ωB97M-V//PBE0-D3(BJ) run on gas-phase reaction TeH(OEt) → TeH2 + MeCHO (remark: not checked against measurements) finished: ΔH‡_298K for a single step = 252.5 kJ/mol, single-step barrier height in Gibbs free energy at 298 K and 1 bar = 254 kJ/mol, single-step barrier height in Gibbs free energy at 500 K and 1 bar = 254 kJ/mol, single-step barrier height in Gibbs free energy at 700 K and 1 bar = 254 kJ/mol
ωB97M(2)//PBE0-D3(BJ) run on gas-phase reaction CH3NHCH2CH2N(CH3)CH3 → CH3NHCHCH2 + HN(CH3)2 (remark: the same calculation in ωB97M-V missed its lab check on main-group barriers) finished: activation enthalpy ΔH‡ at 298 K, one step = 260.8 kJ/mol
r2SCAN-D4//ωB97X-D3(BJ) run on gas-phase silylation Ru(Me-amd)2(CO)2 + Si2H6 → Ru(Me-amd)(SiH3)(CO)2 + SiH3N(C(CH3)(NCH3))(CH3), Me-amd: N,N'-dimethylacetamidinate (remark: not checked against measurements) finished: activation enthalpy at 298 K relative to the separated reactants on the singlet surface = 98.0 kJ/mol
PW6B95-D3(BJ)//ωB97X-D3(BJ) run on protolytic ligand substitution of NbCl5(g) with (CH3)3CNH2(g) that produces Nb((CH3)3CNH)Cl4(g) and releases HCl(g) (remark: the same calculation in ωB97M-V missed its lab check on activation energies) finished: activation enthalpy at 298 K relative to the separated reactants on the singlet surface = 30.1 kJ/mol
PBE0-D3(BJ) run on gas-phase reaction GeH3(iBu) → GeH4 + Me2C=CH2 (remark: not checked against measurements) finished: ΔH‡_298K for a single step = 356.5 kJ/mol, single-step entropy of the transition state relative to the reactants at 298 K and 1 bar = -8 J/(mol K)
PBE0-D3(BJ)//ωB97X-D3(BJ) run on gas-phase oxidative addition Ru(Me-amd)2(CO) + H2O → RuH(Me-amd)2(OH)(CO), Me-amd: N,N'-dimethylacetamidinate (remark: the same calculation in ωB97M-V missed its lab check on activation energies; part of the path wasn't followed, so the barrier may be higher) finished: activation enthalpy at 298 K relative to the separated reactants on the singlet surface = 81.8 kJ/mol
PW6B95-D3(BJ)//ωB97X-D3(BJ) (ωB97X-V for some structures) run on gas-phase reaction MoOCl4 + Si(NH2)(OSiH3)3 → Mo(OSi(OSiH3)3)(NH2)Cl4, second reactant: a molecular model of an amino group on oxide; surface modeled: silicon oxynitride (remark: not checked against measurements) finished: activation enthalpy at 298 K relative to the separated reactants on the singlet surface = 65.0 kJ/mol
PBE0-D3(BJ)//ωB97X-D3(BJ) run on the gas-phase ligand exchange Co(CH2CHCH2)(CO)3 + SiH3N(CH3)2 → Co(N(CH3)2)(CO)3 + SiH3CH2CHCH2 (remark: not checked against measurements) finished: enthalpy of activation at 298 K (triplet pathway, from separated reactants) = 178.5 kJ/mol
ωB97M-V//ωB97X-D3(BJ) run on gas-phase ligand exchange Pt(MeCp)(CH3)3 + Si2H6 → PtH(MeCp)(CH3)2 + CH3SiH2SiH3 (remark: not checked against measurements; part of the path wasn't followed, so the barrier may be higher) finished: activation enthalpy at 298 K relative to the separated reactants on the singlet surface = 138.7 kJ/mol
ωB97M(2)//PBE0-D3(BJ) run on the gas-phase reaction SiH3N(CH3)2 → SiHN(CH3)2 + H2 (remark: the same calculation in ωB97M-V missed its lab check on main-group barriers) finished: activation enthalpy ΔH‡ at 298 K, one step = 262.9 kJ/mol
PBE0-D3(BJ)//ωB97X-D3(BJ) run on oxidative addition RhCl(PF3)(g) + CH3CH2I(g) → Rh(C2H5)ClI(PF3)(g) (remark: the same calculation in ωB97M-V missed its lab check on activation energies; backside and radical paths weren't searched) finished: activation enthalpy at 298 K relative to the separated reactants on the singlet surface = -51.7 kJ/mol
CCSD(T)//PBE0-D3(BJ) run on gas-phase reaction CoF2 + H2 → CoHF + HF (remark: not checked against measurements; the saddle lies below the separated products; the program warned about an electronic state; oxidative addition wasn't searched) finished: one-step barrier height in enthalpy at 298 K with respect to the free reactants = 74.5 kJ/mol
ωB97M-V//ωB97X-D3(BJ) run on protolytic ligand substitution of TiBr4(g) with HN(CH3)2(g) that produces Ti(N(CH3)2)Br3(g) and releases HBr(g) (remark: this method missed its lab check on activation energies) finished: activation enthalpy at 298 K relative to the separated reactants on the singlet surface = 40.2 kJ/mol
ωB97M-V//PBE0-D3(BJ) run on gas-phase reaction SiH3(NMe2) → SiH2 + HNMe2 (remark: not checked against measurements) finished: ΔH‡_298K for a single step = 275.9 kJ/mol, single-step barrier height in Gibbs free energy at 298 K and 1 bar = 275 kJ/mol, single-step barrier height in Gibbs free energy at 500 K and 1 bar = 275 kJ/mol, single-step barrier height in Gibbs free energy at 700 K and 1 bar = 274 kJ/mol
r2SCAN-D4//PBE0-D3(BJ) run on gas-phase reaction Sn(iPr)(NMe2)3 + H2O → Sn(iPr)(NMe2)2(OH) + HNMe2 (remark: not checked against measurements; the reactants first form a complex; the barrier from the reactants' complex may be much higher) finished: one-step barrier height in enthalpy at 298 K with respect to the free reactants = -16.9 kJ/mol
optB88-vdW//PBE0-D3(BJ) run on gas-phase reaction CH3NHCN → CH2NCN + H2 (remark: the same calculation in ωB97M-V missed its lab check on main-group barriers) finished: activation enthalpy ΔH‡ at 298 K, one step = 365.6 kJ/mol